Calculated properties

gaseous AsEt2, name: diethylarsenic by binary-encounter-Bethe (BEB) theory on G0W0 levels//ωB97X-D3(BJ) (remark: not checked against measurements) → electron collisional ionisation rate coefficient in a Maxwellian plasma with kT_e = 2 eV 7.3e-16 m³/s, electron collisional ionisation rate coefficient in a Maxwellian plasma with kT_e = 3 eV 4.8e-15 m³/s, electron collisional ionisation rate coefficient in a Maxwellian plasma with kT_e = 5 eV 2.7e-14 m³/s, electron collisional ionisation rate coefficient in a Maxwellian plasma with kT_e = 10 eV 1.3e-13 m³/s
gaseous HNO, name: nitroxyl by binary-encounter-Bethe (BEB) theory on G0W0 levels//ωB97X-D3(BJ) (remark: not checked against measurements) → electron collisional ionisation rate coefficient in a Maxwellian plasma with kT_e = 2 eV 5.7e-17 m³/s, electron collisional ionisation rate coefficient in a Maxwellian plasma with kT_e = 3 eV 4.8e-16 m³/s, electron collisional ionisation rate coefficient in a Maxwellian plasma with kT_e = 5 eV 3.4e-15 m³/s, electron collisional ionisation rate coefficient in a Maxwellian plasma with kT_e = 10 eV 2e-14 m³/s
gaseous Nb(O)HEt2, name: diethylhydridooxoniobium by binary-encounter-Bethe (BEB) theory on G0W0 levels//ωB97X-D3(BJ) (remark: not checked against measurements) → electron collisional ionisation rate coefficient in a Maxwellian plasma with kT_e = 2 eV 6e-16 m³/s, electron collisional ionisation rate coefficient in a Maxwellian plasma with kT_e = 3 eV 4.6e-15 m³/s, electron collisional ionisation rate coefficient in a Maxwellian plasma with kT_e = 5 eV 2.8e-14 m³/s, electron collisional ionisation rate coefficient in a Maxwellian plasma with kT_e = 10 eV 1.4e-13 m³/s
gaseous Ga(C5Me5), name: (pentamethylcyclopentadienyl)gallium by binary-encounter-Bethe (BEB) theory on G0W0 levels//ωB97X-D3(BJ) (remark: not checked against measurements) → electron collisional ionisation rate coefficient in a Maxwellian plasma with kT_e = 2 eV 1.6e-15 m³/s, electron collisional ionisation rate coefficient in a Maxwellian plasma with kT_e = 3 eV 9.4e-15 m³/s, electron collisional ionisation rate coefficient in a Maxwellian plasma with kT_e = 5 eV 5e-14 m³/s, electron collisional ionisation rate coefficient in a Maxwellian plasma with kT_e = 10 eV 2.3e-13 m³/s
gaseous ReOCl2, name: dichlorooxorhenium by binary-encounter-Bethe (BEB) theory on G0W0 levels//ωB97X-D3(BJ) (remark: not checked against measurements) → electron collisional ionisation rate coefficient in a Maxwellian plasma with kT_e = 2 eV 3.7e-16 m³/s, electron collisional ionisation rate coefficient in a Maxwellian plasma with kT_e = 3 eV 2.8e-15 m³/s, electron collisional ionisation rate coefficient in a Maxwellian plasma with kT_e = 5 eV 1.8e-14 m³/s, electron collisional ionisation rate coefficient in a Maxwellian plasma with kT_e = 10 eV 9.3e-14 m³/s
gaseous BCl2(iPr-amd), name: dichloro(N,N'-diisopropylacetamidinato)borane by binary-encounter-Bethe (BEB) theory on Hartree-Fock orbitals with an ωB97M-V threshold (remark: not checked against measurements) → electron collisional ionisation rate coefficient in a Maxwellian plasma with kT_e = 2 eV 6.3e-16 m³/s, electron collisional ionisation rate coefficient in a Maxwellian plasma with kT_e = 3 eV 5.2e-15 m³/s, electron collisional ionisation rate coefficient in a Maxwellian plasma with kT_e = 5 eV 3.6e-14 m³/s, electron collisional ionisation rate coefficient in a Maxwellian plasma with kT_e = 10 eV 2e-13 m³/s
gaseous COF2, name: carbonyl fluoride by binary-encounter-Bethe (BEB) theory on G0W0 levels//ωB97X-D3(BJ) (remark: not checked against measurements) → electron collisional ionisation rate coefficient in a Maxwellian plasma with kT_e = 2 eV 1.2e-17 m³/s, electron collisional ionisation rate coefficient in a Maxwellian plasma with kT_e = 3 eV 2e-16 m³/s, electron collisional ionisation rate coefficient in a Maxwellian plasma with kT_e = 5 eV 2.4e-15 m³/s, electron collisional ionisation rate coefficient in a Maxwellian plasma with kT_e = 10 eV 2e-14 m³/s
gaseous Cu(NHMe), name: (methylamido)copper by binary-encounter-Bethe (BEB) theory on G0W0 levels//ωB97X-D3(BJ) (remark: not checked against measurements) → electron collisional ionisation rate coefficient in a Maxwellian plasma with kT_e = 2 eV 5.6e-16 m³/s, electron collisional ionisation rate coefficient in a Maxwellian plasma with kT_e = 3 eV 3.3e-15 m³/s, electron collisional ionisation rate coefficient in a Maxwellian plasma with kT_e = 5 eV 1.7e-14 m³/s, electron collisional ionisation rate coefficient in a Maxwellian plasma with kT_e = 10 eV 7.4e-14 m³/s
gaseous Mo(NtBu)2(OH), name: bis(tert-butylimido)(hydroxo)molybdenum by binary-encounter-Bethe (BEB) theory on G0W0 levels//ωB97X-D3(BJ) (remark: not checked against measurements) → electron collisional ionisation rate coefficient in a Maxwellian plasma with kT_e = 2 eV 1.1e-15 m³/s, electron collisional ionisation rate coefficient in a Maxwellian plasma with kT_e = 3 eV 8.1e-15 m³/s, electron collisional ionisation rate coefficient in a Maxwellian plasma with kT_e = 5 eV 5e-14 m³/s, electron collisional ionisation rate coefficient in a Maxwellian plasma with kT_e = 10 eV 2.5e-13 m³/s
gaseous CoF(CO)2, name: dicarbonylfluorocobalt by binary-encounter-Bethe (BEB) theory on G0W0 levels//ωB97X-D3(BJ) (remark: not checked against measurements) → electron collisional ionisation rate coefficient in a Maxwellian plasma with kT_e = 2 eV 1.9e-16 m³/s, electron collisional ionisation rate coefficient in a Maxwellian plasma with kT_e = 3 eV 1.5e-15 m³/s, electron collisional ionisation rate coefficient in a Maxwellian plasma with kT_e = 5 eV 1e-14 m³/s, electron collisional ionisation rate coefficient in a Maxwellian plasma with kT_e = 10 eV 5.9e-14 m³/s
gaseous ReO(OMe), name: methoxooxorhenium by binary-encounter-Bethe (BEB) theory on G0W0 levels//ωB97X-D3(BJ) (remark: not checked against measurements) → electron collisional ionisation rate coefficient in a Maxwellian plasma with kT_e = 2 eV 5.9e-16 m³/s, electron collisional ionisation rate coefficient in a Maxwellian plasma with kT_e = 3 eV 3.6e-15 m³/s, electron collisional ionisation rate coefficient in a Maxwellian plasma with kT_e = 5 eV 1.9e-14 m³/s, electron collisional ionisation rate coefficient in a Maxwellian plasma with kT_e = 10 eV 8.9e-14 m³/s
gaseous Si(GeH3)(NMe2)3, name: tris(dimethylamino)(germyl)silane by binary-encounter-Bethe (BEB) theory on G0W0 levels//ωB97X-D3(BJ) (remark: not checked against measurements) → electron collisional ionisation rate coefficient in a Maxwellian plasma with kT_e = 2 eV 1.2e-15 m³/s, electron collisional ionisation rate coefficient in a Maxwellian plasma with kT_e = 3 eV 8.5e-15 m³/s, electron collisional ionisation rate coefficient in a Maxwellian plasma with kT_e = 5 eV 5e-14 m³/s, electron collisional ionisation rate coefficient in a Maxwellian plasma with kT_e = 10 eV 2.5e-13 m³/s
gaseous CuCp(C2H4), name: (cyclopentadienyl)(ethylene)copper by binary-encounter-Bethe (BEB) theory on G0W0 levels//ωB97X-D3(BJ) (remark: not checked against measurements) → electron collisional ionisation rate coefficient in a Maxwellian plasma with kT_e = 2 eV 1e-15 m³/s, electron collisional ionisation rate coefficient in a Maxwellian plasma with kT_e = 3 eV 5.9e-15 m³/s, electron collisional ionisation rate coefficient in a Maxwellian plasma with kT_e = 5 eV 3.2e-14 m³/s, electron collisional ionisation rate coefficient in a Maxwellian plasma with kT_e = 10 eV 1.5e-13 m³/s
gaseous Cu(allyl)2, name: bis(allyl)copper by binary-encounter-Bethe (BEB) theory on G0W0 levels//ωB97X-D3(BJ) (remark: not checked against measurements) → electron collisional ionisation rate coefficient in a Maxwellian plasma with kT_e = 2 eV 1.3e-15 m³/s, electron collisional ionisation rate coefficient in a Maxwellian plasma with kT_e = 3 eV 6.6e-15 m³/s, electron collisional ionisation rate coefficient in a Maxwellian plasma with kT_e = 5 eV 3.3e-14 m³/s, electron collisional ionisation rate coefficient in a Maxwellian plasma with kT_e = 10 eV 1.5e-13 m³/s
gaseous PtOF, name: fluorooxoplatinum by binary-encounter-Bethe (BEB) theory on Hartree-Fock orbitals with an ωB97M-V threshold (remark: not checked against measurements; its ionization threshold is unsure; a ground state's spin is unsure) → electron collisional ionisation rate coefficient in a Maxwellian plasma with kT_e = 2 eV 7.8e-17 m³/s, electron collisional ionisation rate coefficient in a Maxwellian plasma with kT_e = 3 eV 8.4e-16 m³/s
gaseous HfCp(NMe2), name: (cyclopentadienyl)(dimethylamido)hafnium by binary-encounter-Bethe (BEB) theory on G0W0 levels//ωB97X-D3(BJ) (remark: not checked against measurements; spin-contaminated) → electron collisional ionisation rate coefficient in a Maxwellian plasma with kT_e = 2 eV 3.5e-15 m³/s, electron collisional ionisation rate coefficient in a Maxwellian plasma with kT_e = 3 eV 1.5e-14 m³/s, electron collisional ionisation rate coefficient in a Maxwellian plasma with kT_e = 5 eV 6.3e-14 m³/s, electron collisional ionisation rate coefficient in a Maxwellian plasma with kT_e = 10 eV 2.4e-13 m³/s
gaseous RuO2H, name: hydridodioxoruthenium by binary-encounter-Bethe (BEB) theory on G0W0 levels//ωB97X-D3(BJ) (remark: not checked against measurements) → electron collisional ionisation rate coefficient in a Maxwellian plasma with kT_e = 2 eV 1.3e-16 m³/s, electron collisional ionisation rate coefficient in a Maxwellian plasma with kT_e = 3 eV 1.3e-15 m³/s, electron collisional ionisation rate coefficient in a Maxwellian plasma with kT_e = 5 eV 9.2e-15 m³/s, electron collisional ionisation rate coefficient in a Maxwellian plasma with kT_e = 10 eV 5.2e-14 m³/s
gaseous SeH(OiPr), name: hydrido(isopropoxo)selenium by binary-encounter-Bethe (BEB) theory on G0W0 levels//ωB97X-D3(BJ) (remark: not checked against measurements) → electron collisional ionisation rate coefficient in a Maxwellian plasma with kT_e = 2 eV 4.3e-16 m³/s, electron collisional ionisation rate coefficient in a Maxwellian plasma with kT_e = 3 eV 3.3e-15 m³/s, electron collisional ionisation rate coefficient in a Maxwellian plasma with kT_e = 5 eV 2.1e-14 m³/s, electron collisional ionisation rate coefficient in a Maxwellian plasma with kT_e = 10 eV 1.1e-13 m³/s
gaseous Ru(OAc)2, name: bis(acetato)ruthenium by binary-encounter-Bethe (BEB) theory on G0W0 levels//ωB97X-D3(BJ) (remark: not checked against measurements) → electron collisional ionisation rate coefficient in a Maxwellian plasma with kT_e = 2 eV 5.9e-16 m³/s, electron collisional ionisation rate coefficient in a Maxwellian plasma with kT_e = 3 eV 4.4e-15 m³/s, electron collisional ionisation rate coefficient in a Maxwellian plasma with kT_e = 5 eV 2.8e-14 m³/s, electron collisional ionisation rate coefficient in a Maxwellian plasma with kT_e = 10 eV 1.4e-13 m³/s
gaseous SbH2(NHtBu), name: (tert-butylamido)dihydridoantimony by binary-encounter-Bethe (BEB) theory on G0W0 levels//ωB97X-D3(BJ) (remark: not checked against measurements) → electron collisional ionisation rate coefficient in a Maxwellian plasma with kT_e = 2 eV 6.5e-16 m³/s, electron collisional ionisation rate coefficient in a Maxwellian plasma with kT_e = 3 eV 4.8e-15 m³/s, electron collisional ionisation rate coefficient in a Maxwellian plasma with kT_e = 5 eV 3e-14 m³/s, electron collisional ionisation rate coefficient in a Maxwellian plasma with kT_e = 10 eV 1.5e-13 m³/s
gaseous CoOI2, name: diiodooxocobalt by binary-encounter-Bethe (BEB) theory on G0W0 levels//ωB97X-D3(BJ) (remark: not checked against measurements; a ground state's spin is unsure) → electron collisional ionisation rate coefficient in a Maxwellian plasma with kT_e = 2 eV 5.5e-16 m³/s, electron collisional ionisation rate coefficient in a Maxwellian plasma with kT_e = 3 eV 4.2e-15 m³/s, electron collisional ionisation rate coefficient in a Maxwellian plasma with kT_e = 5 eV 2.5e-14 m³/s, electron collisional ionisation rate coefficient in a Maxwellian plasma with kT_e = 10 eV 1.1e-13 m³/s
gaseous SnH, name: tin monohydride by binary-encounter-Bethe (BEB) theory on G0W0 levels//ωB97X-D3(BJ) (remark: not checked against measurements) → electron collisional ionisation rate coefficient in a Maxwellian plasma with kT_e = 2 eV 1e-15 m³/s, electron collisional ionisation rate coefficient in a Maxwellian plasma with kT_e = 3 eV 4.9e-15 m³/s, electron collisional ionisation rate coefficient in a Maxwellian plasma with kT_e = 5 eV 2e-14 m³/s, electron collisional ionisation rate coefficient in a Maxwellian plasma with kT_e = 10 eV 6.7e-14 m³/s
gaseous V(vinyl)Cl3, name: trichloro(vinyl)vanadium by binary-encounter-Bethe (BEB) theory on G0W0 levels//ωB97X-D3(BJ) (remark: not checked against measurements) → electron collisional ionisation rate coefficient in a Maxwellian plasma with kT_e = 2 eV 3.6e-16 m³/s, electron collisional ionisation rate coefficient in a Maxwellian plasma with kT_e = 3 eV 3.4e-15 m³/s, electron collisional ionisation rate coefficient in a Maxwellian plasma with kT_e = 5 eV 2.4e-14 m³/s, electron collisional ionisation rate coefficient in a Maxwellian plasma with kT_e = 10 eV 1.3e-13 m³/s
gaseous HfCpCl3, name: trichloro(cyclopentadienyl)hafnium by binary-encounter-Bethe (BEB) theory on G0W0 levels//ωB97X-D3(BJ) (remark: not checked against measurements) → electron collisional ionisation rate coefficient in a Maxwellian plasma with kT_e = 2 eV 5.8e-16 m³/s, electron collisional ionisation rate coefficient in a Maxwellian plasma with kT_e = 3 eV 5.2e-15 m³/s, electron collisional ionisation rate coefficient in a Maxwellian plasma with kT_e = 5 eV 3.5e-14 m³/s, electron collisional ionisation rate coefficient in a Maxwellian plasma with kT_e = 10 eV 1.8e-13 m³/s
gaseous BCl2(OSiMe3), name: dichloro(trimethylsiloxy)borane by binary-encounter-Bethe (BEB) theory on G0W0 levels//ωB97X-D3(BJ) (remark: not checked against measurements) → electron collisional ionisation rate coefficient in a Maxwellian plasma with kT_e = 2 eV 3.2e-16 m³/s, electron collisional ionisation rate coefficient in a Maxwellian plasma with kT_e = 3 eV 3.3e-15 m³/s, electron collisional ionisation rate coefficient in a Maxwellian plasma with kT_e = 5 eV 2.6e-14 m³/s, electron collisional ionisation rate coefficient in a Maxwellian plasma with kT_e = 10 eV 1.5e-13 m³/s
gaseous TaF5(SMe2), name: (dimethyl sulfide)pentafluorotantalum by binary-encounter-Bethe (BEB) theory on G0W0 levels//ωB97X-D3(BJ) (remark: not checked against measurements) → electron collisional ionisation rate coefficient in a Maxwellian plasma with kT_e = 2 eV 1.4e-16 m³/s, electron collisional ionisation rate coefficient in a Maxwellian plasma with kT_e = 3 eV 1.6e-15 m³/s, electron collisional ionisation rate coefficient in a Maxwellian plasma with kT_e = 5 eV 1.4e-14 m³/s, electron collisional ionisation rate coefficient in a Maxwellian plasma with kT_e = 10 eV 9.7e-14 m³/s
gaseous WS2, name: tungsten disulfide by binary-encounter-Bethe (BEB) theory on G0W0 levels//ωB97X-D3(BJ) (remark: not checked against measurements; a ground state's spin is unsure) → electron collisional ionisation rate coefficient in a Maxwellian plasma with kT_e = 2 eV 8.3e-16 m³/s, electron collisional ionisation rate coefficient in a Maxwellian plasma with kT_e = 3 eV 5.6e-15 m³/s, electron collisional ionisation rate coefficient in a Maxwellian plasma with kT_e = 5 eV 3e-14 m³/s, electron collisional ionisation rate coefficient in a Maxwellian plasma with kT_e = 10 eV 1.3e-13 m³/s
gaseous HfHCl2, name: dichlorohydridohafnium by binary-encounter-Bethe (BEB) theory on G0W0 levels//ωB97X-D3(BJ) (remark: not checked against measurements) → electron collisional ionisation rate coefficient in a Maxwellian plasma with kT_e = 2 eV 4.6e-16 m³/s, electron collisional ionisation rate coefficient in a Maxwellian plasma with kT_e = 3 eV 3.3e-15 m³/s, electron collisional ionisation rate coefficient in a Maxwellian plasma with kT_e = 5 eV 2e-14 m³/s, electron collisional ionisation rate coefficient in a Maxwellian plasma with kT_e = 10 eV 9.5e-14 m³/s
gaseous Ta(NtBu)F3, name: (tert-butylimido)trifluorotantalum by binary-encounter-Bethe (BEB) theory on G0W0 levels//ωB97X-D3(BJ) (remark: not checked against measurements) → electron collisional ionisation rate coefficient in a Maxwellian plasma with kT_e = 2 eV 3e-16 m³/s, electron collisional ionisation rate coefficient in a Maxwellian plasma with kT_e = 3 eV 2.8e-15 m³/s, electron collisional ionisation rate coefficient in a Maxwellian plasma with kT_e = 5 eV 2.1e-14 m³/s, electron collisional ionisation rate coefficient in a Maxwellian plasma with kT_e = 10 eV 1.2e-13 m³/s
gaseous Ga(OSiH3), name: (siloxo)gallium by binary-encounter-Bethe (BEB) theory on G0W0 levels//ωB97X-D3(BJ) (remark: not checked against measurements) → electron collisional ionisation rate coefficient in a Maxwellian plasma with kT_e = 2 eV 2.5e-16 m³/s, electron collisional ionisation rate coefficient in a Maxwellian plasma with kT_e = 3 eV 2.1e-15 m³/s, electron collisional ionisation rate coefficient in a Maxwellian plasma with kT_e = 5 eV 1.3e-14 m³/s, electron collisional ionisation rate coefficient in a Maxwellian plasma with kT_e = 10 eV 6.7e-14 m³/s
gaseous RuCl2(OH), name: dichloro(hydroxo)ruthenium by binary-encounter-Bethe (BEB) theory on G0W0 levels//ωB97X-D3(BJ) (remark: not checked against measurements; a ground state's spin is unsure) → electron collisional ionisation rate coefficient in a Maxwellian plasma with kT_e = 2 eV 3.2e-16 m³/s, electron collisional ionisation rate coefficient in a Maxwellian plasma with kT_e = 3 eV 2.8e-15 m³/s, electron collisional ionisation rate coefficient in a Maxwellian plasma with kT_e = 5 eV 1.9e-14 m³/s, electron collisional ionisation rate coefficient in a Maxwellian plasma with kT_e = 10 eV 1e-13 m³/s
gaseous HfCl(OMe)2, name: chlorodimethoxohafnium by binary-encounter-Bethe (BEB) theory on G0W0 levels//ωB97X-D3(BJ) (remark: not checked against measurements) → electron collisional ionisation rate coefficient in a Maxwellian plasma with kT_e = 2 eV 9.5e-16 m³/s, electron collisional ionisation rate coefficient in a Maxwellian plasma with kT_e = 3 eV 5.4e-15 m³/s, electron collisional ionisation rate coefficient in a Maxwellian plasma with kT_e = 5 eV 2.9e-14 m³/s, electron collisional ionisation rate coefficient in a Maxwellian plasma with kT_e = 10 eV 1.3e-13 m³/s